DFT results

- FeCoB (space group Ima2), +1.5% biaxial strain in the (001) plane: r²SCAN DOS near EF (about ±0.2 eV) 0.498 states/eV per atom, spin polarisation near the Fermi level -55.22 %, largest local magnetic moment (spin contribution) 2.447 Bohr magnetons
- orthorhombic ordered Nb₀.₅Ta₀.₅O₂ (space group Cmmm): PBE+U DOS near EF (about ±0.2 eV) 0.506 states/eV per atom
- Ni2Ga3 (space group P-3m1): DFT-LDA DOS near EF (about ±0.2 eV) 0.284 states/eV per atom
- orthorhombic Ga₂Hg₂Mn (space group Fmmm): vdW-DF-C09 (remark: not the ground state) DOS near EF (about ±0.2 eV) 0.528 states/eV per atom, spin polarisation near the Fermi level -88.11 %, largest local magnetic moment (spin contribution) 1.253 Bohr magnetons
- trigonal ordered Sr₀.₅Ca₀.₅CuSb (space group P3̄m1), -2% uniaxial deformation along [0001]: GGA-PBE (remark: doubtful) DOS near EF (about ±0.2 eV) 0.053 states/eV per atom
- orthorhombic ordered TaAs₀.₅P₀.₅ (space group Imm2), +2.25% strain along [100], no Poisson relaxation: GGA-PBE (remark: doubtful) DOS near EF (about ±0.2 eV) 0.142 states/eV per atom
- tetragonal Pd₃Pt₃La₂ (space group P4̄m2), (100) biaxial strain, ε∥ = +2%, ε⊥ = 0: PW91 (remark: doubtful) DOS near EF (about ±0.2 eV) 0.464 states/eV per atom
- orthorhombic silver aluminum ditelluride (space group Amm2): PBE+D3(BJ) DOS near EF (about ±0.2 eV) 0.240 states/eV per atom, average vF 9.098 10⁵ m/s
- monoclinic CuNi (space group C2/m), +1.2% [001]/[010] shear strain: GGA-PBE DOS near EF (about ±0.2 eV) 1.079 states/eV per atom, average vF 2.368 10⁵ m/s, spin polarisation near the Fermi level -39.85 %, largest local magnetic moment (spin contribution) 0.195 Bohr magnetons, strain energy 0.392 meV atom⁻¹, shearing stress 0.920 GPa
- L10 AgAu, -1.5% uniaxial deformation along [100]: SCAN DOS near EF (about ±0.2 eV) 0.272 states/eV per atom, average vF 12.87 10⁵ m/s
- tetragonal MgAlCH (space group P4/mmm), +0.75% uniaxial deformation along [110]: r²SCAN DOS near EF (about ±0.2 eV) 0.066 states/eV per atom, strain energy 0.238 meV atom⁻¹, uniaxial stress (+ tensile, − compressive) 1.082 GPa
- cubic Ag₃Li (space group Pm3̄m): LDA (VWN) (remark: doubtful) DOS near EF (about ±0.2 eV) 0.338 states/eV per atom, average vF 9.378 10⁵ m/s
- L12 MnNi₃, under biaxial strain of +0.5% in the (111) plane: GGA-PBEsol DOS near EF (about ±0.2 eV) 1.117 states/eV per atom, spin polarisation near the Fermi level 9.29 %, largest local magnetic moment (spin contribution) 3.078 Bohr magnetons, strain energy 0.688 meV atom⁻¹, average in-plane stress (tensile positive) 2.205 GPa [expt.: unstrained MnNi3 (Pm-3m): ordered moment 3.18 μB (powder, for Mn, ordered, W = 0.905, neutron diffraction)]
- tetragonal copper(II) sulphide (space group P4₂/mmc), -1.6% uniaxial deformation along [100]: GGA-PBEsol DOS near EF (about ±0.2 eV) 0.378 states/eV per atom, average vF 6.386 10⁵ m/s, strain energy 1.911 meV atom⁻¹
- HfCo3B2 (space group P6/mmm): GGA-PBE (remark: doubtful) DOS near EF (about ±0.2 eV) 0.412 states/eV per atom
- orthorhombic Zr₂ScLi (space group Pmm2), 6 GPa: GGA-PBEsol DOS near EF (about ±0.2 eV) 1.116 states/eV per atom, average vF 2.549 10⁵ m/s
- tetragonal Ni₆FeMn (space group P4/mmm): DFT-LDA DOS near EF (about ±0.2 eV) 0.791 states/eV per atom, spin polarisation near the Fermi level -35.80 %, largest local magnetic moment (spin contribution) 3.141 Bohr magnetons
- ThTc2Si2 (space group I4/mmm), -1.6% biaxial strain in the (001) plane: r²SCAN DOS near EF (about ±0.2 eV) 0.920 states/eV per atom, strain energy 2.985 meV atom⁻¹, average in-plane stress (tensile positive) -1.556 GPa
- hexagonal AlNbTiC (space group P6̄m2), under biaxial strain of +0.8% in the (0001) plane: rSCAN DOS near EF (about ±0.2 eV) 0.331 states/eV per atom
- TiW (space group Cmmm), -2% biaxial strain in the (001) plane: revPBE DOS near EF (about ±0.2 eV) 1.457 states/eV per atom, average vF 3.935 10⁵ m/s, average in-plane stress (tensile positive) -6.875 GPa
- TiMoCu4 (space group F-43m), on the lattice of TiMoCo4: GGA-PBEsol DOS near EF (about ±0.2 eV) 1.146 states/eV per atom, spin polarisation near the Fermi level 1.79 %, largest local magnetic moment (spin contribution) 0.072 Bohr magnetons
- B2 TiRu (space group Pm-3m): GGA-PBE DOS near EF (about ±0.2 eV) 0.274 states/eV per atom, average vF 6.340 10⁵ m/s, Voigt–Reuss–Hill shear modulus 107.9 GPa, Hill-averaged Young's modulus 277.8 GPa, single-crystal elastic constant C11 416.4 GPa, single-crystal elastic constant C12 117.6 GPa
- orthorhombic Cu₂Pt₂RhCo (space group Pmm2), in the CoRhNi₂Cu₂ lattice: GGA-PBE DOS near EF (about ±0.2 eV) 1.042 states/eV per atom, spin polarisation near the Fermi level -23.83 %, largest local magnetic moment (spin contribution) 1.641 Bohr magnetons
- monoclinic Ni₂PdRuSi₄ (space group Pm), +1.5% uniaxial deformation along [010]: GGA-PBEsol DOS near EF (about ±0.2 eV) 0.273 states/eV per atom, strain energy 1.207 meV atom⁻¹, uniaxial stress (+ tensile, − compressive) 1.689 GPa